Calculated properties

Formula, Space group, Case, Method, Theoretical Eg [eV], experiment
Sn2CSi, P-6m2, -, HSE12s, 0.0, -
B3As2Sb, I-4m2, -1% (001) biaxial strain, PBEsol+D3(BJ), 0.8, -
Au2Cu3In, P-6m2, -, PBEsol, 0.0, -
GaZr2Mg, P4/mmm, -, WC, 0.0, -
AlGa2, P4/mmm, -, HSE06, 0.0, -
Mo7Ta, Cmmm, -, HISS, 0.0, -
half-Heusler BiMgCu, -, -, optB88-vdW, 0.0, -
CaCd2Zn2Te5, R3m, -, LDA, 0.7, -
Cu4TiTe4, I-42m, -, HISS+SOC, 1.6, -
Hf2TiB6, P6/mmm, at the lattice parameters of ScHf2B6, LDA, 0.0, -
ordered HgSe0.4Te0.6, R3m, -, HSE06, 0.0, -
RhWTaTi, F-43m, -, HSEsol, 0.0, -
GaAl3P2As2, Cmm2, -, HSE06, 1.9, -
AlSiCN, P3m1, -, SCAN, 3.9, -
stannite Cu2ZnGeSe4, I-42m, -, BEEF-vdW, 0.0, Cu2ZnGeSe4 (phase not stated): band gap = 1.63 eV (direct)
CsBrF2, Pnnm, at p = 6 GPa, r2SCAN, 3.8, -